Calculated properties

formula; system; theory; remark; infrared intensity per cell for polarization perpendicular to the surface [km/mol]
SiO2(101) (α-cristobalite, 4.9 single silanols/nm²); band of the In-O stretch of OH bonded to In (one mode per cell) at the reacting site after the step In-O-H* + HfCl4 → In-O-HfCl3* + HCl (earlier: InMe3 binds at O-H and loses Me as CH4, then H2O replaces the grafted group's Me with OH, releasing CH4 (twice)), simulation cell of 1.6 nm²; rev-vdW-DF2; "not checked against measurements; the product may have lower forms"; 0.1